bilayer of a-Al2O3 on top of a-InGa3Zn2O8, Al atom (bonded to 5 O at 1.80 to 1.99 Å; 3.2 Å from the defect's centre; 0.1 Å into the amorphous InGa3Zn2O8 from the interface) at an O vacancy with added S (charge +2; 1.4 Å into the amorphous InGa3Zn2O8 from the interface) in a stack | r2SCAN ΔSCF on HSE06 geometries (remark: atoms' shifts narrowly missed their lab check; one small model of the interface; includes a wider rearrangement of the stack; an unsure alignment; atoms move off their sites; the frozen core made Al's shifts 12% off in test molecules; includes this model's interface dipole) | Al 2p chemical shift from the average binding energy in the bulk-like region of the amorphous Al2O3 in the absence of the defect 0.64 eV
bilayer of a-ZrO2 on top of a-Al2O3, Al atom (bonded to 4 O at 1.75 to 1.77 Å; 2.2 Å from the defect's centre; 3.2 Å into the amorphous Al2O3 from the interface) at an O vacancy (charge +2; 1.1 Å into the amorphous Al2O3 from the interface) in a stack | r2SCAN ΔSCF on HSE06 geometries (remark: atoms' shifts narrowly missed their lab check; one small model of the interface; the frozen core made Al's shifts 12% off in test molecules) | Al 2p chemical shift from the average binding energy in the bulk-like region of the amorphous Al2O3 in the absence of the defect 0.86 eV